Computed values

r²SCAN run on Ru2Ni2SnGeSi2 [Pm] finished: volume = 14.4 Å³ per atom